Sb2(NH3)O3 (space group P31m), wavelength: 800 by at 800 nm, r2SCAN carried to HSE06's gap by Miller's rule -> maximum phase-matched d$_{eff}$ at 800 nm 0.85 pm/V, phase-matched figure of merit d_eff²/n³ at 800 nm 0.10 pm²/V², d$_{powder}$ at 800 nm 1.93 pm/V, maximum SHG coefficient d for parallel pump and harmonic polarizations at 800 nm 3.88 pm/V